Task: estimate the r2SCAN-D4//ωB97X-D3(BJ) result for the gas-phase ligand exchange Cu(dmap)2 + SiH(CH3)3 → CuH(dmap) + Si(CH3)3(OCH(CH2N(CH3)2)(CH3)) (dmap: 1-dimethylamino-2-propoxide) (remark: not checked against measurements; the saddle lies below the separated products).
Answer: activation enthalpy at 298 K (from separated reactants, doublet path) 39.4 kJ/mol

Task: estimate the rev-vdW-DF2 result for PtSSe(Se-Pt-S)/PtSe$_2$, halfway between AbC AcB and AbC BaC, PtSSe on top and its atoms listed from the bottom (sites lettered from the bottom, anions in capitals, strained to a common lattice) (remark: not checked against measurements).
Answer: electrostatic potential step (vacuum above minus below) -691.2 mV

Q: What does HISS give for Hf-on-Ga substitutional defect near the amorphous HfO$_2$/amorphous InGa$_3$Zn$_2$O$_8$ heterointerface (2.8 Å into the amorphous InGa3Zn2O8 from interface 1, at a site bonded to 4 O, Fermi level at the VBM of amorphous InGa3Zn2O8, against hcp Hf and α-Ga) (remark: one site in one model; includes a wider rearrangement of the stack; not converged with the cell's size; a hybrid's energy for a metal is a doubtful reference; not checked against measurements)?
A: The formation energy (charge +1) is -7.62 eV.

Q: What does HSE06 give for V_N near the interfaces of SiO$_2$ on polar-terminated GaN (5.9 Å into the GaN from interface 2, the N face, (000-1), of GaN against SiO2, at a site bonded to 4 Ga) (remark: one site in one model)?
A: The shortest distance across the vacancy, Ga-Ga (charge state 0) is 2.96 Å and the largest Hirshfeld spin of one atom, on Ga (charge state 0) is 0.22 μB.

Task: estimate the r2SCAN+rVV10 result for the etch step (*O)3SiF + HF(g) + NH3(g) → (*O)2SiF2 + *OH + NH3(g) (HF breaking the Si-O back bond, with NH3 as the proton's relay) on SiO$_2$ (amorphous, free surface OH: 1.4 nm⁻²) (at the Si that starts bonded to F at 1.58, O at 1.62, O at 1.64 and O at 1.66 Å, whose 1.66 Å bond breaks, 1.45 nm² cell) (remark: one patch of a glass that a learned potential made; one site of one small amorphous model; other bonds change too; the surface is metastable, as it has a lower form).
Answer: zero-point correction to the reaction energy (from the separated reactants to the separated products) 0.11 eV

Task: estimate the r2SCAN result for a nearest-neighbor Li$_\text{i}$–Sr$_\text{Hf}$ pair in monoclinic HfO$_2$ (charge -1, atom: O with 1 Li at 1.92 Å, 3 Hf at 2.15 to 2.24 Å and 1 Sr at 2.51 Å, 1.9 Å from the defect).
Answer: Bader charge of O (ground state) -1.39 e and change in the Bader charge of O (from the perfect crystal) -0.04 e

Task: estimate the harmonic transition-state theory on RPBE//rev-vdW-DF2 result for the elementary step CH$_2$CH* + O* → C$_2$H$_2$* + OH* on Rh(100) (remark: a lower path, on which other bonds change too, may exist).
Answer: log10 of the forward rate constant in s⁻¹ (200 °C, per site at unit coverages) 1.2, log10 of the forward rate constant in s⁻¹ (300 °C, per site at unit coverages) 3.3, log10 of the forward rate constant in s⁻¹ (400 °C, per site at unit coverages) 4.7 and log10 of the backward rate constant in s⁻¹ (300 °C, per site at unit coverages) -2.5

Q: What does r2SCAN give for Pt (Fm-3m) (in tension along [111], other stresses relaxed) (remark: a lower, probably false magnetic state was set aside)?
A: The transverse strain (perpendicular to the load and to [1-10], at 1% tensile strain) is -0.4 % and the transverse strain (perpendicular to the load and to [1-10], at 2.5% tensile strain) is -0.9 %.